Task: estimate the r2SCAN on r2SCAN+rVV10 geometries result for a surface Ti atom (bonded to 5 O, and to O of the adsorbate; 0.7 Å below the adsorbate-free surface's top heavy atom) beside intact adsorbed acetic acid on clean (101)-oriented anatase-type TiO2 surface (coverage 0.86 per nm²).
Answer: ground-state QTAIM charge of Ti 2.32 e and net Bader charge of the core-ionized titanium atom, core-hole charge included 2.12 e